Calculated properties

* methylated amorphous SiO2 (a model of SiOCH), with 2.8 Si-CH3 and 1.4 OH per nm², reaction O-H* + MoO2Cl2 → O-MoO2Cl* + HCl at a full inhibitor layer of (dimethylamino)trimethylsilane (bound by SiMe3(NMe2) + H* → SiC3H9* + C2H7N; 0.7 per nm²), 1.45 nm² cell: r2SCAN+rVV10 (remark: one patch of a glass that a learned potential made; the slab may have a lower form) net Bader charge of the reacting O atom at the TS -1.43 e, net Bader charge of the reacting H atom at the TS 0.50 e, net Bader charge of the reacting Mo atom at the TS 2.55 e, net Bader charge of the reacting Cl atom at the TS -0.52 e